Simulation summary

With r2SCAN+rVV10 on rescaled PBEsol geometries, we obtain for the Si impurity on the (111) surface of aluminum (No. 225) (referenced to silicon replacing a surface-layer aluminum atom in the middle of the terrace, one solute per 8.5 Å of step, on unreconstructed vicinal (332) with terraces of width 13.1 Å and close-packed B steps exposing triangular microfacets) (remark: not checked against measurements; sensitive to the k-mesh) a site energy of the solute embedded in the step edge in place of one aluminum atom of -0.09 eV, a substitutional site energy at a surface-layer Al position at the step bottom of 0.12 eV, a relative energy of the step-bound adatom configuration (additional Al atom taken at the bulk energy per atom) of -0.34 eV and a site energy as a terrace adatom (extra Al atom referenced to the bulk) of 0.35 eV.
Calculations on La substituting for Au at the (111) coherent twin boundary in gold (No. 225) (relative to the bulk site) with r2SCAN (VASP) (remark: not checked against measurements) yield a site energy ΔE in a hexagonal (ABA) stacking environment, 0.0 Å from the central plane of the planar defect of -0.079 eV, a site energy at 2.4 Å from the fault center (cubic stacking) of -0.051 eV and a site energy at 4.8 Å from the fault center (cubic stacking) of -0.005 eV.
Calculations on O_Si at a single Shockley stacking fault (1SSF) of type (3,1) on (0001) in silicon carbide (No. 186) (4H, Zhdanov symbol read toward the Si-face, q = 0, referenced to its hexagonal site in bulk) with HSE06 on r2SCAN geometries (VASP) (remark: not checked against measurements) yield a relative energy of the site in a cubic-stacked layer 0.9 Å from the fault centre towards the anion-terminated face of 0.006 eV, an E_seg (hexagonal stacking, 1.6 Å from the fault midplane toward the cation face) of -0.011 eV and an E_seg (hexagonal stacking, 4.1 Å from the fault midplane toward the cation face) of -0.011 eV.
With DFT (PBEsol), we obtain for the Zn impurity on the (100) surface of copper (No. 225) (unreconstructed vicinal (9 1̄ 1) surface, steps along [011], terrace width 11.4 Å, one Zn per 7.6 Å of step length, relative to Zn substituting for a surface-layer Cu atom at the terrace center) (remark: not checked against measurements) a site energy of the solute embedded in the step edge in place of one copper atom of -0.02 eV, a substitutional site energy at a surface-layer Cu position at the step bottom of 0.11 eV, a relative energy of the step-bound adatom configuration (additional Cu atom taken at the bulk energy per atom) of 0.16 eV and a site energy as a terrace adatom (extra Cu atom referenced to the bulk) of 0.59 eV.
With r2SCAN+rVV10 on rescaled PBEsol geometries, we obtain for the Bi impurity on the (110) surface of molybdenum (No. 229) (unreconstructed vicinal (5 4 1̄) surface, steps along [11̄1], terrace width 11.5 Å, one Bi per 8.1 Å of step length, relative to Bi substituting for a surface-layer Mo atom at the terrace center) (remark: not checked against measurements; the guest largely left this site as it relaxed) a substitutional site energy at a surface-layer Mo position at the step bottom of 1.45 eV.
Calculations on Cu on Ag's site at the coherent twin boundary on (111) in Ag (Fm-3m) (relative to its site in the bulk) with PBEsol on rescaled r2SCAN geometries (VASP) (remark: not checked against measurements) yield a site energy ΔE in a hexagonal (ABA) stacking environment, 0.0 Å from the central plane of the planar defect of 0.004 eV and a site energy at 2.4 Å from the fault center (cubic stacking) of 0.004 eV.
With HSE06 on r2SCAN geometries (VASP), we obtain for interstitial He at the coherent twin boundary on (111) in GaP (F-43m) (a rotation twin, charge 0, relative to its lowest site in the bulk) (remark: not checked against measurements) a relative defect energy ΔE at a site with 3 gallium and 3 phosphorus neighbours, 0.1 Å from the fault mid-plane on the anion-face side of -0.214 eV.
With PBEsol on rescaled r2SCAN geometries (VASP), we obtain for Bi_N at the (111) intrinsic stacking fault in aluminum nitride (No. 216) (net charge 0, measured from its energy on the bulk site) (remark: not checked against measurements) a site energy at 0.3 Å from the fault center toward the anion face (hexagonal stacking) of 0.322 eV, an E_seg (hexagonal stacking, 2.2 Å from the fault midplane toward the cation face) of 0.060 eV and a site energy at 4.7 Å from the fault center toward the cation face (cubic stacking) of -0.163 eV.
With HSE06 on r2SCAN geometries (VASP), we obtain for interstitial Li at the (110) antiphase boundary in gallium antimonide (No. 216) (q = +1, with respect to the lowest-energy site in the bulk) (remark: not checked against measurements) a segregation energy at a site with 3 gallium and 1 antimony neighbours, 1.1 Å from the fault centre of 0.011 eV and a segregation energy at a site with 4 gallium and 6 antimony neighbours, 3.2 Å from the fault centre of -0.049 eV.